Calculated properties

- rhombohedral Nb2Mo3 (R-3m): r2SCAN meta-GGA density 9.539 g/cm³, mean distance to the nearest neighbour 2.748 Å, lattice constant a 4.524 Å, lattice constant c 13.96 Å, mean distance from the Nb site to its 14 nearest neighbours 2.961 Å
- hexagonal Mo4SiC2P (P-6m2): PET-OMAD-S (machine-learned potential) elastic constant C44 153.7 GPa, Poisson's ratio (Hill average) 0.332, longitudinal speed of sound in a polycrystal 6.456 km/s, transverse speed of sound in a polycrystal 3.235 km/s, elastic Debye temperature 466.1 K
- tetragonal WCo2Ga (P4/mmm): DFT (PBEsol) lattice constant a 2.697 Å, lattice constant c 6.621 Å, density 12.81 g/cm³, mean distance to the nearest neighbour 2.490 Å, mean distance from Co to its 12 nearest neighbours 2.583 Å
- cubic LiAg3 (Pm-3m), at the lattice parameters of PtAg3: rSCAN (remark: doubtful) density of states within about 0.2 eV of the Fermi level 0.325 states/eV per atom, mean Fermi velocity 10.08 10⁵ m/s
- tetragonal NaBeP (P4/nmm): AM05 calculated band gap 1.47 eV
- rhombohedral Cd2SeTe (R3m): PBEsol on HSE06 bands with spin–orbit coupling electron mobility at 300 K (mean over directions) 911.3 cm²/(V s), electron mobility at 300 K (in the basal plane) 894.4 cm²/(V s), electron mobility at 300 K (along c) 945.3 cm²/(V s), hole mobility at 300 K (mean over directions) 117.0 cm²/(V s), hole mobility at 300 K (in the basal plane) 161.5 cm²/(V s), hole mobility at 300 K (along c) 27.99 cm²/(V s)
- tetragonal HfRh2Ga (I4/mmm): PET-OMat-S (machine-learned potential) formation energy -0.91 eV/atom
- MgYNO (P4/mmm): WC calculated smallest direct gap 1.005 eV
- cubic V2MoFe (Fm-3m): HSE06 hybrid DFT (remark: doubtful) mean Fermi velocity 3.548 10⁵ m/s
- tetragonal TaPt2Cu (I4/mmm): DFT-LDA density of states within about 0.2 eV of the Fermi level 0.377 states/eV per atom, mean Fermi velocity 3.378 10⁵ m/s
- triclinic Pt10SiGe (P-1): N12 (remark: doubtful: it relaxed to a cell whose proportions differ from the given one's by over 8%) density of states within about 0.4 eV of the Fermi level 0.826 states/eV per atom, energy of mixing from Pt5Ge and Pt5Si in the C2/m structure -0.990 meV/atom
- orthorhombic Cs2Pb2I2Cl3Br (Amm2): DFT (PBEsol) lowest optical phonon at the zone centre (negative if imaginary) 12.33 cm⁻¹